[PBE linear response] bcc Fe (No. 229), transition: Curie: Curie-Weiss temperature by linear response = 1001 K, magnon bandwidth by linear response = 400 meV [lab value: Curie-Weiss temperature 1100 K (bcc)]
[r2SCAN linear response] trigonal SrMn2P2 (No. 164): Curie-Weiss temperature by linear response = -2055 K
[r2SCAN linear response] orthorhombic NdCrS3 (No. 62): Curie-Weiss temperature by linear response = -20 K, magnon speed by linear response = 11.8 km/s
[r2SCAN linear response] monoclinic NiFeO(PO4) (No. 15), transition: Néel: Curie-Weiss temperature by linear response = -351 K, magnon speed by linear response = 25.3 km/s
[r2SCAN linear response] MgVICl3 (P3m1): Curie-Weiss temperature by linear response = -228 K
[r2SCAN linear response] rhombohedral Mn3AsTe2 (No. 166), transition: Curie: Curie-Weiss temperature by linear response = 70 K, magnon bandwidth by linear response = 121 meV
[r2SCAN linear response] RbMnCoH6 (Imma), transition: Curie: Curie-Weiss temperature by linear response = -10 K, magnon bandwidth by linear response = 1616 meV, spin-wave stiffness by linear response = 114 meV Å²
[PBE linear response] orthorhombic MnIr2 (No. 62), transition: Néel: Curie-Weiss temperature by linear response = -525 K
[r2SCAN linear response] VSe (P63/mmc): Curie-Weiss temperature by linear response = -544 K [lab value: Curie-Weiss temperature -2570 K (α)]
[r2SCAN linear response] hexagonal Ba3TiTc2O9 (No. 194): Curie-Weiss temperature by linear response = -761 K
[PBE linear response] cubic FeCo2Be (No. 225), transition: Curie: Curie-Weiss temperature by linear response = 1008 K, magnon bandwidth by linear response = 954 meV
[PBE+U linear response] tetragonal Rb2NiF4 (No. 139), transition: Néel: Curie-Weiss temperature by linear response = -175 K, magnon bandwidth by linear response = 46 meV, magnon speed by linear response = 20.2 km/s
[r2SCAN linear response] LiNi2FeO4 (I4/mmm), transition: Néel: Curie-Weiss temperature by linear response = -467 K, magnon bandwidth by linear response = 200 meV, magnon speed by linear response = 40.7 km/s
[PBE linear response] orthorhombic Cu2MnO3 (No. 36), transition: Curie: Curie-Weiss temperature by linear response = 422 K, magnon bandwidth by linear response = 103 meV, spin-wave stiffness by linear response = 309 meV Å²
[r2SCAN linear response] tetragonal Ca3MnAsF5 (No. 129), transition: Néel: Curie-Weiss temperature by linear response = -2905 K
[PBE linear response] L21 Co2TiSi, transition: Curie: Curie-Weiss temperature by linear response = 696 K, magnon bandwidth by linear response = 914 meV
[r2SCAN linear response] monoclinic MnFe2TcO6 (No. 7), transition: Néel: Curie-Weiss temperature by linear response = -992 K, magnon bandwidth by linear response = 188 meV, magnon speed by linear response = 36.3 km/s
[PBE+U linear response] orthorhombic MnFeGaO4 (No. 74), transition: Curie: Curie-Weiss temperature by linear response = -915 K, magnon bandwidth by linear response = 94 meV
[r2SCAN linear response] LiFeAs (Pnma), transition: Néel: Curie-Weiss temperature by linear response = -305 K
[r2SCAN linear response] tetragonal K2OsTaO6 (No. 123), transition: Néel: Curie-Weiss temperature by linear response = -912 K, magnon bandwidth by linear response = 307 meV, magnon speed by linear response = 150.6 km/s
[PBE linear response] orthorhombic WFeAl4 (No. 22), transition: Curie: Curie-Weiss temperature by linear response = 1005 K, magnon bandwidth by linear response = 478 meV
[PBE linear response] Sr2MnReO6 (I4/mmm), transition: Curie: Curie-Weiss temperature by linear response = 843 K
[r2SCAN linear response] rhombohedral Fe5O8 (No. 166), transition: Curie: Curie-Weiss temperature by linear response = -1454 K, magnon bandwidth by linear response = 220 meV, spin-wave stiffness by linear response = 1680 meV Å²
[r2SCAN linear response] monoclinic KFeS2 (No. 15), transition: Néel: Curie-Weiss temperature by linear response = -2384 K, magnon bandwidth by linear response = 245 meV, magnon speed by linear response = 100.6 km/s
[r2SCAN linear response] tetragonal Sr2FeOsO6 (No. 83): Curie-Weiss temperature by linear response = -600 K